DFT results

With r2SCAN+U and HSE06, we obtain for F₈Mn₂Zr (I4̄, #82) a highest infrared-active longitudinal optical mode frequency of 625 1/cm.

Calculations on P₄RuSi₄ (P1, #1) with r2SCAN meta-GGA (remark: signs depend on the cell's orientation) yield a frequency-doubling coefficient d31 of -4.18 pm/V, a frequency-doubling coefficient d23 of -3.41 pm/V, a frequency-doubling coefficient d12 of -2.61 pm/V and a frequency-doubling coefficient d16 of -2.38 pm/V.

Calculations on CsKNaSb (P3̄m1, #164) (at 300 K) with r2SCAN+rVV10 yield an ω at 50% κph accumulation (100 nm grains) of 33 1/cm and an ω at 90% κph accumulation (100 nm grains) of 78 1/cm.

With r2SCAN+U, we obtain for Ca2MnGeO6 (P21/c) (at 300 K) an upper cut-off frequency enclosing 50% of the integrated spectral thermal conductivity κ(ω) of 91 1/cm and an upper cut-off frequency enclosing 90% of the integrated spectral thermal conductivity κ(ω) of 249 1/cm.

With r2SCAN with spin–orbit coupling, we obtain for negative charge carriers (e⁻) in clinoenstatite-type GeMgO₃ a Seebeck coefficient at 300 K and a carrier concentration of 1e+18 cm⁻³ of -369 uV/K, a Seebeck coefficient at 300 K and a carrier concentration of 1e+19 cm⁻³ of -182 uV/K and a Seebeck coefficient at 300 K and a carrier concentration of 1e+20 cm⁻³ of -54 uV/K.

Calculations on Ge₃LaOs (I4mm, #107) with PBEsol with spin–orbit coupling yield a resistivity at 300 K with current parallel to a of 42 uOhm cm and a c-axis resistivity at 300 K of 23 uOhm cm.

Calculations on ClGa₄La₃ (I4/mcm, #140) with r2SCAN meta-GGA yield a temperature coefficient of resistance (TCR) at 300 K of 0.35 % per K, an electrical resistivity at 77 K of 9.4 uOhm cm, a resistivity of a 8 nm nanowire along the most favorable of the three axes at 300 K of 63 uOhm cm, a current-weighted MFP at 300 K of 7.5 nm, a Drude relaxation time at 300 K of 14 fs and an electronic thermal conductivity LσT at 300 K (Wiedemann–Franz) of 14 W m⁻¹ K⁻¹.

With r2SCAN+rVV10, we obtain for In₄S₃ (Pnnm, #58) (at 300 K) a median free path of the heat carriers of 19 nm, a median group velocity vg of the heat carriers of 1.5 km s⁻¹ and a thermal-conductivity-weighted median phonon lifetime of 13 ps.

With r2SCAN+U, we obtain for K₂Mn(SO₄)₂·2H₂O (P1̄, #2) (remark: without LO-TO splitting) a top zone-centre optical mode of 3610 1/cm.

Calculations on orthorhombic K₃S₄Sb with r2SCAN meta-GGA yield an average electronic permittivity εel of 3.70, a mean static relative permittivity εs of 7.0, a mean energy ⟨ħω⟩ of the polar phonon modes of 24 meV and an average phonon energy of 21 meV.

Calculations on PtSbSe (P213) with r2SCAN meta-GGA yield a Pt–Sb nearest-neighbor distance of 2.65 Å and a Pt–Se nearest-neighbor distance of 2.66 Å.

With r2SCAN+rVV10 and r2SCAN, we obtain for CsNdHgSe3 (Cmcm) a Froehlich coupling parameter of the electron polaron of 1.34, an electron polaron binding energy of 26 meV, a polaron effective mass m*p (electron) of 0.34 m₀, a dimensionless Fröhlich hole–phonon coupling constant of 2.23, a stabilisation energy of the hole polaron of 44 meV and a polaronic hole mass of 1.1 m₀.